First-principles data

Task: estimate the transition-state theory on HSE06-D3(BJ)//r²SCAN+rVV10 result for the etch step I(g) → I (on the site's own Ge), with the surface's Ge-I parted (the first reaction of I• near the Ge-Si back bond of (*Si)GeI3) on Si(111):H with one H per top Si (1.15 nm² supercell) (remark: this method missed its lab check on barriers; a barrierless path may exist; another bond may react more easily; its electronic state is in doubt; semilocal DFT tends to lower or remove radicals' barriers).
Answer: lg(k/s⁻¹) at 25 °C, reactant already adsorbed -3.9, lg(k/s⁻¹) at 250 °C, reactant already adsorbed 3.2 and lg(k/s⁻¹) at 600 °C, reactant already adsorbed 6.9

Task: estimate the transition-state theory on ωB97M-V//r²SCAN+rVV10 result for the etch step (*O)SiF3 + *Si-F → *O-*Si + SiF4(g) (SiF4 leaving, with a neighbour's F; once the site has reacted with 2 HF) on (101) surface of α-cristobalite SiO$_{2}$ with 4.9 F/nm² (1.63 nm² supercell) (remark: r2SCAN+rVV10 missed its lab check on barriers; a lower path may exist).
Answer: lg(k/s⁻¹) for passage over the barrier at 25 °C -38.6, lg(k/s⁻¹) for passage over the barrier at 250 °C -16.9 and lg(k/s⁻¹) for passage over the barrier at 600 °C -5.4

Q: What does transition-state theory on ωB97M-V//r²SCAN+rVV10 give for the etch step (*Si)2(*SiH)GeF + HF(g) + H2O(g) → (*Si)(*SiH)GeF2 + *SiH + H2O(g) (HF breaking the Ge-Si back bond, with H2O as the proton's relay) on Si0.5Ge0.5(100)-(2×1), with one H on each dimer atom (at a site where one Ge atom starts bonded to F at 1.76, Si at 2.40, Si at 2.41, Si at 2.45 Å, 1.22 nm² cell) (remark: r2SCAN+rVV10 missed its lab check on barriers; one random arrangement of the alloy; other bonds change too)?
A: The lg(k/s⁻¹) at 25 °C, reactant already adsorbed is -21.5, the lg(k/s⁻¹) at 250 °C, reactant already adsorbed is -7.3 and the lg(k/s⁻¹) at 600 °C, reactant already adsorbed is 0.3.